Computed values

Formula & Symmetry & Case & Method & Remark & Result \\
\hline
hexagonal zirconium diboride & P6/mmm & vacancy-assisted palladium migration, on Zr's site, paired with a vacancy of Zr & RPBE on r2SCAN geometries & not checked against measurements; activation energies built on it missed their lab check & migration energy in the (001) plane 4.31 eV; upper bound on the migration barrier for three-dimensional diffusion 7.55 eV; highest transition-state energy among the impurity hops, referenced to the ground-state impurity–vacancy complex 1.12 eV \\
magnesium oxide & - & vacancy-nitrogen pair (VMg–NO), charge -1, spin 1, about C2v symmetry, nucleus: O with 6 Mg at 2.09 to 2.11 Å, 3.01 Å from the atom with the most spin, mean of 2 alike & r2SCAN on HSE06 geometries & the sign means little, as η is near 1 & e²qQ/h for ¹⁷O -0.33 MHz \\
amorphous In-Zn oxide (In:Zn = 1:2) & - & Zn atom (bonded to 4 O; 3.08 Å from the defect) at an O vacancy (charge +2; the missing O was bonded to 2 In and 2 Zn; nearest metals Zn at 2.2 Å, Zn at 2.7 Å, In at 2.8 Å, In at 3.0 Å and Zn at 3.1 Å) & HSE06 on r2SCAN geometries & such values missed their lab check; a learned potential made the glass & C_Q (e²qQ/h) of ⁶⁷Zn -18.1 MHz \\
the aqueous cleavage of the Mo-O bond of MoO2(OH)-OMoO2OH (a cluster model of MoO3) by HBr & - & 3 further explicit waters, etchant at 1 mol/L, its parts already together, a path on which the metal first binds the new group & ωB97M-V/SMD//B3LYP-D4 & this method missed its lab check; the vibrations don't confirm a saddle; includes the metal's uptake of water; the metal may hold too few waters; forms with a further bridge, which can be much lower, were left out & electronic energy of the molybdenum–oxygen bond cleavage transition state (TS2) referenced to the infinitely separated reactants -38.9 kJ/mol \\
alpha-cristobalite SiO$_2$ (101) surface carrying 4.9 × 10¹⁴ single silanols/cm² & - & band of the Si-O stretch of OH bonded to Si (mixed with the motion of the slab's own bonds; the lower in wavenumber of 2 such; one mode per cell) at the reacting site before the step O-HfCl3* + MeNH2 → O-HfCl2(NHMe)* + HCl (earlier: HfCl4 binds at O-H and loses Cl as HCl), 1.6 nm² cell & rev-vdW-DF2 & such values missed their lab check in r2SCAN+rVV10 & band position (harmonic approximation) 903 cm^-1 \\
Tl substituting for Au at the Σ9 (221)[1-10] symmetric tilt grain boundary in fcc Au & - & one Tl atom per 0.51 nm² of boundary, pulled along its normal at 0 K with the lateral lattice held, 76-site bicrystal 5.8 Å across at its narrowest with boundaries 13 Å apart, strain counted from the clean bicrystal's length, tension positive & RPBE & - & normal stress under 0% tensile strain -0.9 GPa; normal stress under 3% tensile strain 2.3 GPa; normal stress under 6% tensile strain 2.6 GPa; normal stress under 9% tensile strain 3.0 GPa; normal stress under 12% tensile strain 3.6 GPa; normal stress under 15% tensile strain 4.5 GPa \\
clean AlAs(110) & - & reaction H2S(g) → SH* + H* (dissociative adsorption; SH goes to the Al atom and H to the As atom) at two bonded surface atoms (bare Al and bare As), 1.36 nm² cell & r2SCAN+rVV10 & - & ZPE correction to the activation energy relative to the adsorbed state -0.10 eV; zero-point energy correction to the transition-state energy relative to the separated reactants -0.03 eV; ΔE$_{ZPE}$ for reactant adsorption before reaction 0.07 eV; zero-point energy correction to ΔE$_{rxn}$ (separated reactants → product) 0.04 eV \\
Sr_i in amorphous Si$_2$N$_2$O & - & charge 0, mean over cells' lowest sites & r2SCAN+rVV10 on r2SCAN geometries & not checked against measurements; a learned potential made the glass; the guest binds to a flaw of the glass in some cells; the glass settled further in some cells & solution energy with bulk strontium as the reference state -2.26 eV; incorporation energy relative to an isolated Sr atom -4.24 eV \\
bulk AlP (F-43m) in which 1.56% of the aluminum sites are occupied by silicon (impurity density 3.8×10²⁰ cm⁻³) & - & periodic array of neutral dopants, at the undoped r2SCAN lattice, no spin-orbit coupling & HSE06 on r2SCAN geometries & this method missed its lab check & optical effective mass for the same electron doping modeled by a rigid Fermi-level shift in the undoped host 0.375 mₑ; unscreened free-carrier plasma energy from rigid filling of the undoped host's conduction bands to the same electron concentration 1.18 eV \\
cubic barium fluoride & Fm$\bar{3}$m & fluorite-type structure, in tension along [100], other stresses relaxed & DFT-r2SCAN & past the first instability in r2SCAN & transverse strain perpendicular to the loading direction and to [010] at 32.5% tensile strain -6.0 %; transverse strain perpendicular to the loading direction and to [010] at 35% tensile strain -5.9 %; transverse strain perpendicular to the loading direction and to [010] at 37.5% tensile strain -5.6 %; transverse strain perpendicular to the loading direction and to [010] at 40% tensile strain -5.2 %; transverse strain perpendicular to the loading direction and to [010] at 42.5% tensile strain -4.8 %; transverse strain perpendicular to the loading direction and to [010] at 45% tensile strain -4.3 % \\
gaseous MgCp(OSiMe3) & - & name: (cyclopentadienyl)(trimethylsiloxo)magnesium & B2GP-PLYP-D3(BJ)//ωB97X-D3(BJ) & not checked against measurements & vertical IP 9.07 eV; adiabatic IP (cation undergoes rearrangement) 8.62 eV; EA (adiabatic) 0.16 eV; VDE of the anion 0.98 eV \\
cadmium telluride & - & tin substituting for cadmium (SnCd), in its lowest form at each charge & DD-r2SCAN & not checked against measurements & relaxation volume ΔV$_{rel}$ of the 0 charge state 20.4 Å3; dE_f/dε for biaxial strain in the (001) plane, tension positive, q = 0 -35 meV/%; dE_f/dε (uniaxial stress ∥ [110], tensile ε > 0, q = 0) -18 meV/% \\
gallium phosphide & - & vacancy-cadmium pair (VP–CdGa), in its lowest form at each charge & DFT-r2SCAN & the spin is unsure; not checked against measurements & charge-state transition level (-/2-) referenced to the VBM 1.41 eV; pressure coefficient of ε(-1/-2) − E$_V$ -8 meV/GPa; pressure derivative of the (-1/-2) level depth below the conduction-band minimum -11 meV/GPa \\
Cl_Se-doped wurtzite CdSe (P63mc, 2.78% of Se sites, 4.9×10²⁰ cm⁻³) & - & periodic array of neutral dopants, at the undoped r2SCAN+rVV10 lattice, no spin-orbit coupling & LAK on r2SCAN geometries & not checked against measurements & penetration of the Fermi level into the conduction band 0.988 eV \\
non-crystalline In-Zn oxide of metal composition In:Zn = 1:3 & - & O atom (neighbours Zn at 1.93 Å (which has 4 O), Zn at 1.94 Å (4 O), Zn at 1.94 Å (4 O), In at 2.26 Å (6 O)), defect-free, quenched sample 5 & HSE06 ΔSCF on r2SCAN geometries & not checked against measurements; a learned potential made the glass & XPS chemical shift ΔE$_b$ of the O 1s level relative to its mean in the defect-free film -0.20 eV \\
gaseous Ti(CH2tBu)Cl3 & - & name: trichloro(neopentyl)titanium & ωB97X-D3(BJ) & - & q$_{Hirshfeld}$(Ti) 0.43 e; Hirshfeld charge on the neopentyl ligand 0.00 e; Hirshfeld charge q(Cl) per atom -0.14 e \\